Simulation summary

Calculations on an ordered monolayer of the phosphonic acid C6H7O3P (R-PO(OH)2 → RPO3H* + ½ H2, R = phenyl) on bare W(110) substrate (3.54 × 10¹⁴ molecules/cm², 1 per cell) with optB88-vdW on rev-vdW-DF2 geometries (remark: not checked against measurements) yield a per-molecule reaction energy ΔE_r (from the uncoated surface and gaseous reactant, ΔE_r < 0 favorable) of -3.23 eV.
Calculations on an ordered monolayer of the carboxylic acid C7H6O2 (R-COOH → RCOO* + H*, R = phenyl, H* on a surface anion) on pristine Cu2O(111) (3.23 × 10¹⁴ molecules/cm², 1 per cell) with rev-vdW-DF2 (remark: not checked against measurements; a non-stoichiometric surface may be more stable; protons moved, so the layer isn't quite the equation's product; includes a rearrangement of the surface) yield a per-molecule reaction energy ΔE_r (from the uncoated surface and gaseous reactant, ΔE_r < 0 favorable) of -1.80 eV and a monolayer formation energy per unit area from the uncoated surface and the gas (negative if favourable) of -5.8 eV/nm².
Calculations on an ordered monolayer of the phosphonic acid C18H39O3P (R-PO(OH)2 → RPO3H* + H*, R = octadecyl, H* on a surface anion) on TiO2(101) (anatase, clean surface) (5.17 × 10¹⁴ molecules/cm², 2 per cell) with BEEF-vdW on rev-vdW-DF2 geometries (remark: not checked against measurements; protons moved, so the layer isn't quite the equation's product) yield a per-molecule reaction energy ΔE_r (from the uncoated surface and gaseous reactant, ΔE_r < 0 favorable) of -2.36 eV.
With BEEF-vdW on rev-vdW-DF2 geometries, we obtain for an ordered monolayer of the thiol C6H6S (R-SH → RS* + ½ H2, R = phenyl) on bare Ru(0001) substrate (4.54 × 10¹⁴ molecules/cm², 2 per cell) (remark: not checked against measurements) a per-molecule reaction energy ΔE_r (from the uncoated surface and gaseous reactant, ΔE_r < 0 favorable) of -1.91 eV and a Φ_bare of 5.23 eV.
Calculations on an ordered monolayer of the carboxylic acid C13H10O2 (R-COOH → RCOO* + ½ H2, R = biphenyl-4-yl) on bare Cu(111) substrate (4.55 × 10¹⁴ molecules/cm², 2 per cell) with rev-vdW-DF2 (remark: not checked against measurements) yield a per-molecule reaction energy ΔE_r (from the uncoated surface and gaseous reactant, ΔE_r < 0 favorable) of -1.27 eV, a monolayer formation energy per unit area from the uncoated surface and the gas (negative if favourable) of -5.8 eV/nm² and a Φ_bare of 5.07 eV.
With r2SCAN+rVV10 on rev-vdW-DF2 geometries, we obtain for an ordered monolayer of the phosphonic acid C8H19O3P (R-PO(OH)2 → RPO3* + H2, R = octyl) on bare Au(111) (3.92 molecules per nm², 2 per cell) (remark: not checked against measurements; without the herringbone reconstruction) a per-molecule reaction energy ΔE_r (from the uncoated surface and gaseous reactant, ΔE_r < 0 favorable) of 0.57 eV and a Φ_bare of 5.30 eV.
Calculations on an ordered monolayer of the amine C6H7N (R-NH2 → RNH2*, R = phenyl) on bare (0001)-oriented α-Al2O3 substrate (5.11 × 10¹⁴ molecules/cm², 2 per cell) with r2SCAN+rVV10 on rev-vdW-DF2 geometries (remark: not checked against measurements) yield a per-molecule reaction energy ΔE_r (from the uncoated surface and gaseous reactant, ΔE_r < 0 favorable) of -1.56 eV.
Calculations on an ordered monolayer of the thiol C2H6S (R-SH → RS* + ½ H2, R = ethyl) on bare Co(0001) substrate (5.44 × 10¹⁴ molecules/cm², 2 per cell) with r2SCAN+rVV10 on rev-vdW-DF2 geometries (remark: not checked against measurements) yield a per-molecule reaction energy ΔE_r (from the uncoated surface and gaseous reactant, ΔE_r < 0 favorable) of -1.77 eV and a Φ_bare of 5.11 eV.
Calculations on an ordered monolayer of the amine C10H6F17N (R-NH2 → RNH2*, R = 1H,1H,2H,2H-perfluorodecyl) on bare Mo(110) substrate (2.38 × 10¹⁴ molecules/cm², 1 per cell) with r2SCAN+rVV10 on rev-vdW-DF2 geometries (remark: not checked against measurements) yield a per-molecule reaction energy ΔE_r (from the uncoated surface and gaseous reactant, ΔE_r < 0 favorable) of -2.15 eV and a Φ_bare of 4.76 eV.
Calculations on an ordered monolayer of the phosphonic acid C6H7O3P (R-PO(OH)2 → RPO3* + H2, R = phenyl) on bare TiN(100) (3.2 molecules per nm², 2 per cell) with r2SCAN+rVV10 on rev-vdW-DF2 geometries (remark: not checked against measurements) yield a per-molecule reaction energy ΔE_r (from the uncoated surface and gaseous reactant, ΔE_r < 0 favorable) of -3.76 eV and a Φ_bare of 2.79 eV.
Calculations on an ordered monolayer of the alcohol C18H38O (R-OH → RO* + H*, R = octadecyl, H* on a surface anion) on bare monoclinic HfO2(-111) (2.29 molecules per nm², 1 per cell) with r2SCAN+rVV10 on rev-vdW-DF2 geometries (remark: not checked against measurements) yield a per-molecule reaction energy ΔE_r (from the uncoated surface and gaseous reactant, ΔE_r < 0 favorable) of -3.19 eV.
Calculations on an ordered monolayer of the carboxylic acid C3H6O2 (R-COOH → RCOO* + H*, R = ethyl, H* on a surface anion) on bare monoclinic WO3(001) (1.84 molecules per nm², 1 per cell) with optB88-vdW on rev-vdW-DF2 geometries (remark: not checked against measurements; protons moved, so the layer isn't quite the equation's product) yield a per-molecule reaction energy ΔE_r (from the uncoated surface and gaseous reactant, ΔE_r < 0 favorable) of -1.54 eV.
With BEEF-vdW on rev-vdW-DF2 geometries, we obtain for an ordered monolayer of the phosphonic acid C8H19O3P (R-PO(OH)2 → RPO3H* + H*, R = octyl, H* on a surface anion) on bare wurtzite ZnO(10-10) (3.98 molecules per nm², 2 per cell) (remark: not checked against measurements; a proton has passed between the heads, so the equation gives their average form) a per-molecule reaction energy ΔE_r (from the uncoated surface and gaseous reactant, ΔE_r < 0 favorable) of -3.08 eV.
With rev-vdW-DF2, we obtain for an ordered monolayer of the phosphonic acid C6H7O3P (R-PO(OH)2 → RPO3H* + H*, R = phenyl, H* on a surface anion) on bare monoclinic ZrO2(-111) (2.25 molecules per nm², 1 per cell) (remark: not checked against measurements; protons moved, so the layer isn't quite the equation's product) a per-molecule reaction energy ΔE_r (from the uncoated surface and gaseous reactant, ΔE_r < 0 favorable) of -3.57 eV and a monolayer formation energy per unit area from the uncoated surface and the gas (negative if favourable) of -8.1 eV/nm².
Calculations on an ordered monolayer of the phosphonic acid C8H19O3P (R-PO(OH)2 → RPO3H* + ½ H2, R = octyl) on bare Ta(110) substrate (4.35 × 10¹⁴ molecules/cm², 1 per cell) with optB88-vdW on rev-vdW-DF2 geometries (remark: not checked against measurements) yield a per-molecule reaction energy ΔE_r (from the uncoated surface and gaseous reactant, ΔE_r < 0 favorable) of -4.07 eV.
Calculations on an ordered monolayer of the alkyne C14H26 (Si-H* + R-C≡CH → Si-CH=CHR*, R = dodecyl) on Si(111) with every atop Si site capped by one H atom (3.91 × 10¹⁴ molecules/cm², 2 per cell) with r2SCAN+rVV10 on rev-vdW-DF2 geometries (remark: not checked against measurements) yield a per-molecule reaction energy ΔE_r (from the uncoated surface and gaseous reactant, ΔE_r < 0 favorable) of -3.07 eV.